DFT results

* tetragonal CaRhIrSi2 (space group I-4m2, no. 119): r2SCAN average net Bader charge per Ca atom 1.41 e, average net Bader charge per Rh atom -0.94 e, average net Bader charge per Ir atom -1.71 e, average net Bader charge per Si atom 0.62 e
* hexagonal Cs2CuH3 (space group P6_3/mmc, no. 194): r2SCAN+rVV10 average net Bader charge per Cs atom 0.77 e, average net Bader charge per Cu atom 0.12 e, average net Bader charge per H atom -0.55 e
* monoclinic CaCoAs2O7 (space group P2_1/c, no. 14): r2SCAN+U average net Bader charge per Ca atom 1.67 e, average net Bader charge per Co atom 1.46 e, average net Bader charge per As atom 2.83 e, average net Bader charge per O atom -1.26 e
* cubic Hf2MnRh (space group Fm-3m, no. 225): r2SCAN average net Bader charge per Hf atom 1.43 e, average net Bader charge per Mn atom -0.87 e, average net Bader charge per Rh atom -1.99 e
* monoclinic Na2CaCoF6 (space group P2_1/c, no. 14): r2SCAN+U average net Bader charge per Na atom 0.91 e, average net Bader charge per Ca atom 1.66 e, average net Bader charge per Co atom 1.54 e, average net Bader charge per F atom -0.84 e
* tetragonal Sr5MgZn4 (space group P4/mmm, no. 123): r2SCAN average net Bader charge per Sr atom 1.21 e, average net Bader charge per Mg atom -0.91 e, average net Bader charge per Zn atom -1.28 e
* monoclinic BaB2S4 (space group P2_1/c, no. 14): r2SCAN average net Bader charge per Ba atom 1.54 e, average net Bader charge per B atom 1.64 e, average net Bader charge per S atom -1.20 e
* NH4AmHP3O10 (space group P-1): r2SCAN+rVV10 average net Bader charge per N atom -1.16 e, average net Bader charge per H atom 0.54 e, average net Bader charge per Am atom 2.28 e, average net Bader charge per P atom 3.87 e, average net Bader charge per O atom -1.54 e
* monoclinic Ba6Bi2AsP (space group P2_1/c, no. 14): r2SCAN+rVV10 average net Bader charge per Ba atom 1.27 e, average net Bader charge per Bi atom -1.88 e, average net Bader charge per As atom -1.92 e, average net Bader charge per P atom -1.94 e
* cubic Rb4LiAg3F12 (space group Im-3m, no. 229): r2SCAN average net Bader charge per Rb atom 0.91 e, average net Bader charge per Li atom 0.94 e, average net Bader charge per Ag atom 1.35 e, average net Bader charge per F atom -0.72 e
* rhombohedral BaPdCu2Ga4 (space group R-3m, no. 166): r2SCAN average net Bader charge per Ba atom 1.20 e, average net Bader charge per Pd atom -0.64 e, average net Bader charge per Cu atom -0.26 e, average net Bader charge per Ga atom -0.01 e
* orthorhombic TlAuS (space group Pmma, no. 51): r2SCAN+rVV10 average net Bader charge per Tl atom 0.59 e, average net Bader charge per Au atom 0.00 e, average net Bader charge per S atom -0.59 e
* tetragonal YZr2Pt9 (space group P4/mmm, no. 123): r2SCAN average net Bader charge per Y atom 1.80 e, average net Bader charge per Zr atom 1.96 e, average net Bader charge per Pt atom -0.64 e
* rhombohedral Fr2RbEuCl6 (space group R-3m, no. 166): r2SCAN+rVV10 average net Bader charge per Fr atom 0.90 e, average net Bader charge per Rb atom 0.85 e, average net Bader charge per Eu atom 2.00 e, average net Bader charge per Cl atom -0.78 e
* InTa2S4 (space group Imm2): r2SCAN average net Bader charge per In atom 0.71 e, average net Bader charge per Ta atom 1.76 e, average net Bader charge per S atom -1.06 e
* RaSrBr4 (space group R-3m): r2SCAN+rVV10 average net Bader charge per Ra atom 1.61 e, average net Bader charge per Sr atom 1.63 e, average net Bader charge per Br atom -0.81 e